We ran r2SCAN on the (10-11) surface of WFe2 (P63/mmc) (ending in half a plane of Fe over 2 Fe) and found that its work function is 4.33 eV. When the (100) surface of CoZr$_{2}$S$_{4}$ (Cm) (top layer 4 S, then 4 Zr, 4 S and Co) is calculated with r2SCAN, the work function is 5.44 eV. When Bi$_{12}$SnO$_{20}$ (I23) is calculated with r2SCAN, the formation energy is -1.33 eV per atom. We ran r2SCAN on the (011) surface of YAgHfS$_{4}$ (Imma) (top layer a half layer of Y, then Ag, from the bulk band edges) and found that its electron affinity is 3.17 eV. We ran r2SCAN on a neutral Ti vacancy in Ti5Se8 (C2/m) (site 2a at 0 0 0, Ti-rich) and found that its unrelaxed formation energy is 2.50 eV and its change of net moment is 1.1 μB. We ran r2SCAN on the (101) surface of VCoSi (Pnma) (top layer VSi, then V) and found that its tensile surface stress averaged over directions is 0.0 N/m. We ran r2SCAN on ordered Cd$_{0.125}$Zn$_{0.875}$Se (F$\bar{4}$3m) and found that its theoretical band gap is 1.68 eV. When S-site Cl in palladium thiophosphate (P$\bar{3}$m1) (2d site at (1/3, 2/3, 0.6)) is calculated with HSE06 (remark: further charges may be stable), the transition level above valence band (+1/-1) is 2.01 eV and the transition level below conduction band (+1/-1) is 0.59 eV. When the (0001) surface of BaFe$_{2}$Al$_{9}$ (P6/mmm) (top layer 6 Al, then BaFe$_{2}$Al$_{3}$) is calculated with r2SCAN, the work function is 4.42 eV. We ran r2SCAN with HSE06 band edges on Al-site Si in gahnite (zinc aluminate) (growth conditions most conducive to defect formation) and found that its formation energy with Fermi level in mid gap is 0.16 eV. We ran r2SCAN on Hf on Zr's site next to La on Zr's site in monoclinic ZrO2 (P21/c) and found that its binding energy (positive if they attract) (Hf_Zr(0) + La_Zr(0) → Hf_Zr–La_Zr(0)) is 0.04 eV and its binding energy (positive if they attract) (Hf_Zr(0) + La_Zr(-1) → Hf_Zr–La_Zr(-1)) is 0.01 eV. We ran r2SCAN on the (210) surface of TiCoP (Pnma) (ending in P over Ti) and found that its surface energy is 2.12 J/m².